DFT results

Within r2SCAN meta-GGA, Sr2AuRhO6 (C2/m) is found to have a splitting between the top valence band and the next same-spin band of 0.25 eV.
Rb3TlRu2O8 (P-3m1) was studied in r2SCAN meta-GGA, where its splitting between the top valence band and the next same-spin band equals 0.00 eV.
PmAg2PuO6 (R-3) was studied in r2SCAN meta-GGA, where its splitting between the top valence band and the next same-spin band equals 0.00 eV.
BaSr7Mo8O24 (P2) was studied in r2SCAN+U, where its splitting between the top valence band and the next same-spin band equals 0.01 eV.
Within r2SCAN+rVV10, Tl3AgNp2S6 (C2/m) is found to have a splitting between the top valence band and the next same-spin band of 0.13 eV.
Within r2SCAN meta-GGA, YIrF7 (P21/c) is found to have a splitting between the top valence band and the next same-spin band of 0.00 eV.
CuZnSi2O6 (C2/c) was studied in r2SCAN meta-GGA, where its splitting between the top valence band and the next same-spin band equals 0.49 eV.
Within r2SCAN meta-GGA, Ra2CuO3 (Immm) is found to have a splitting between the top valence band and the next same-spin band of 0.62 eV.
EuY3(PO4)4 (Cm) was studied in r2SCAN meta-GGA, where its splitting between the top valence band and the next same-spin band equals 0.00 eV.
La2Ni2O5 (C2/c) was studied in r2SCAN+U, where its splitting between the top valence band and the next same-spin band equals 0.22 eV.
KMn2O4 (P-1) was studied in r2SCAN+U, where its splitting between the top valence band and the next same-spin band equals 1.47 eV.
TiFeIrGa (F-43m) was studied in r2SCAN meta-GGA, where its splitting between the top valence band and the next same-spin band equals 0.00 eV.
CuMg14CoO16 (Pmmm) was studied in r2SCAN+U, where its splitting between the top valence band and the next same-spin band equals 0.61 eV.
Within r2SCAN+U+rVV10, RbLiMnBr4 (P21/m) is found to have a splitting between the top valence band and the next same-spin band of 0.32 eV.
GdHoH2I4 (P-6m2) was studied in r2SCAN+rVV10, where its splitting between the top valence band and the next same-spin band equals 0.21 eV.
Within r2SCAN+U, Ni3(AsO4)2 (P-1) is found to have a splitting between the top valence band and the next same-spin band of 0.17 eV.